DFT results

crystal & system & theory & remark & binding energy relative to the free atom (positive = bound) [eV] \\
\hline
lone palladium adatom on otherwise adsorbate-free β-Si3N4(0001) & no reaction with the surface & HSE06+D3(BJ)//r2SCAN+rVV10 & the same calculation in r2SCAN+rVV10 missed its lab check; the surface is metastable, as it has a lower form & 3.76 \\
isolated Re adatom on clean m-HfO2(-111) & no reaction with the surface & HSE06+D3(BJ)//r2SCAN+rVV10 & the same calculation in r2SCAN+rVV10 missed its lab check; rests on an intact structure that is metastable against reacting with the surface & 1.74 \\
single Fe adatom on bare C54-TiSi2(001) & reactive adsorption included & r2SCAN+rVV10 & this method missed its lab check; may include a change of the surface itself; it reacts with the surface, and a lower structure may well be missing; the thin slab distorts; the surface is metastable, as it has a lower form & 5.01 \\
a single Fe adatom on bare ZrN(100) & unreacted with the surface & r2SCAN+rVV10 & this method missed its lab check & 3.12 \\
single niobium adatom on a bare TaC(100) surface & no reaction with the surface & r2SCAN+rVV10 & this method missed its lab check & 4.33 \\